Simulation summary

formula	symmetry	system	functional	E_vac − EF [eV]
Mg₅In₂Ga(4 1 1) surface	No. 140	-	LDA	3.90
rock-salt SnP(1 0 0) surface	-	-	PBEsol	4.33
HgCdIn2	P4/mmm	(111) surface	r2SCAN	3.96
Ti₂CoRu₂IrAl₂(112̄0) surface	No. 160	no spin	PBEsol	4.63
DyMgB4	Cmmm	(221) surface	r2SCAN	3.67
Fe₂Pd(1 0 3) surface	No. 139	-	r2SCAN	4.57
CaFeO₃(1 0 0) surface	No. 62	-	r2SCAN	5.64
Ba₃Pd₂S(0 0 1) surface	No. 59	-	r2SCAN	2.09